{"formula": "SnGe2Si2", "sg": "Cm, #8", "xc": "PBEsol", "remark": "doubtful: the gap is so narrow that the bands may be inverted", "electron effective mass [electron masses]": 0.14}